Calculated properties

cubic KMgF3(100)/cubic SrF2(110) stack / r²SCAN+rVV10 with HSE06 band edges / valence offset (film less substrate): 0.592 eV / conduction offset (film less substrate): 1.32 eV
F-43m TiPtGe(110) on R-3m CuAlO2(01-12) / r²SCAN+rVV10 with HSE06 band edges / valence offset (film less substrate): 1.42 eV / conduction offset (film less substrate): -0.569 eV
cubic BaZrO3(100) deposited on cubic CrN(100) / r²SCAN+rVV10 / work of separation: 2.81 J/m² / shortest distance across: 2.13 Å / interface dipole: -1.57 eV
Ni(001) on top of MgCO3(10−14) (calcite structure) / r²SCAN+rVV10 with HSE06 band edges / electron barrier: 2.60 eV
GaSb/Al0.75Ga0.25Sb heterojunction grown on GaSb(001) / HSE06 with spin–orbit coupling / electron barrier from the first layer into the second: 0.428 eV / hole barrier from the first layer into the second: 0.333 eV / theoretical first layer's gap: 0.589 eV / theoretical second layer's gap: 1.35 eV
fcc Al(111) deposited on rhombohedral RbLuS2(10-14) / r²SCAN+rVV10 (remark: this method failed a lab check: work of separation) / work of separation: 0.567 J/m²
PtSi3 electrode on a-HfO2 / DFT-r2SCAN (remark: a learned potential made the glass) / work function of the parted electrode: 4.76 eV / unrelaxed work of separation: 2.30 J/m²
Ca4SbTe3 [Pm-3m] / DFT-r2SCAN / bulk modulus: 39 GPa
orthorhombic Ir2Si(010) deposited on cubic ZnS(110) / r²SCAN+rVV10 (remark: this method failed a lab check: work of separation) / work of separation: 1.48 J/m²
P63/mcm Zr5Ge3(10-10) on Fm-3m LiBr(100) / r²SCAN+rVV10 (remark: this method failed a lab check: work of separation) / work of separation: 0.795 J/m²
rock-salt LiI(100) deposited on orthorhombic Sr3Sn2O7(100) / r²SCAN+rVV10 / work of separation: 0.926 J/m² / shortest distance across: 1.92 Å / interface dipole: 2.94 eV
cubic PbS(100) deposited on rhombohedral CuGaO2(01-12) / r²SCAN+rVV10 / work of separation: 0.687 J/m² / shortest distance across: 2.63 Å / interface dipole: -0.717 eV